First-principles data

SnSe₂, P(Se) in a sheet, site fraction 1/24
functional: DFT (PBEsol)
E_vac − E_F: 6.0 eV

(010) Al₆Cu₅Ni surface in #65, 6.2 Å thick layer
functional: DFT (r2SCAN)
E_vac − E_F: 4.7 eV

(112̄0) Al₂CuNi₂ surface in #160, 9.3 Å thick layer
functional: HSE03
E_vac − E_F: 4.4 eV

(112̄0) PtSrSb surface in #187, 11.3 Å thick layer
functional: hybrid DFT (HSE06)
E_vac − E_F: 3.9 eV